Calculated properties

At the rev-vdW-DF2//r²SCAN+rVV10 level, the reaction O-H* + Ta(NtBu)(NEt2)3 → O-Ta(NtBu)(NEt2)2* + HNEt2 (first ligand exchange) on (0001)-oriented α-Al$_{2}$O$_{3}$ with a hydroxylated surface, 15.3 bridge-bonded OH per nm² (surface cell area 1.37 nm²) (remark: not checked against measurements; includes a rearrangement after desorption) shows an E$_{des}$ of the gaseous product of -0.55 eV. At the HSE06-D3(BJ)//r²SCAN+rVV10 with a CCSD(T) cluster correction level, the reaction O-GaMe2* + AcOH → O-GaMe(OAc)* + CH4 (co-reactant's ligand exchange; following O-H* + GaMe3 → O-GaMe2* + CH4; the grafted Ga is bonded to one O and one OH of the surface) on OH-terminated α-cristobalite SiO$_{2}$(101) with 4.9 OH nm⁻² as single silanols (1.63 nm² surface cell) (remark: not checked against measurements; includes a rearrangement after desorption) shows a desorption energy E$_{des}$ of the gaseous product of -0.18 eV. According to rev-vdW-DF2//r²SCAN+rVV10, the reaction N-H* + N-B(NH2)2* → (N)2B(NH2)* + NH3 (condensation; following N-H* + BCl3 → N-BCl2* + HCl and then N-BCl2* + NH3 → N-BCl(NH2)* + HCl and then N-BCl(NH2)* + NH3 → N-B(NH2)2* + HCl; the grafted B is bonded to one NH of the surface) on NH$_{2}$/NH-terminated β-Si$_{3}$N$_{4}$(0001) (6.0 and 6.0 nm⁻², respectively) (1.50 nm² surface cell) (remark: not checked against measurements; includes a rearrangement after desorption) has a desorption energy E$_{des}$ of the gaseous product of -0.13 eV. According to rev-vdW-DF2//r²SCAN+rVV10, the etch step (*Si)3Si(CH3) + HF(g) + H2O(g) → (*Si)2SiF(CH3) + *SiH + H2O(g) (HF breaking the Si-Si back bond, with H2O as the proton's relay) on CH$_{3}$-terminated Si(111) (one CH$_{3}$ per top-layer Si) (1.15 nm² supercell) (remark: not checked against measurements; a better way to the gas may need less) has a desorption energy of the gas-phase product of 0.21 eV. According to RPBE//r²SCAN+rVV10, the etch step (*Ge)2GeBr2 → the surface without it + GeBr2(g) (GeBr2 leaving; once the site has reacted with 1 Br2) on Br-Ge(100) surface (2×1, 1 Br on each dimer atom) (1.28 nm² supercell) (remark: r2SCAN+rVV10 missed its lab check on desorption; includes the strain of a crowded layer; one ligand starts as a bridge to another atom; other bonds change too) has a desorption energy of the gas-phase product of -0.23 eV.